[DFT-PBEsol] MgSc2Hf(110) surface (P4/mmm), d_slab = 4.5 Å: average DOS within approximately ±0.2 eV of the Fermi level = 1.283 states/eV per atom
[r²SCAN+rVV10] Ti2PtNiAl2(11-20) surface (P-6m2), d_slab = 6.5 Å: average DOS within approximately ±0.2 eV of the Fermi level = 1.094 states/eV per atom
[optB86b-vdW] iridium monoboride(11-20) surface (P-6m2), d_slab = 10.6 Å: work function Φ = 5.55 eV
[hybrid DFT (HSE06)] Ir8Rh(100) surface (I4/mmm), d_slab = 16.2 Å: calculated band gap = 0.00 eV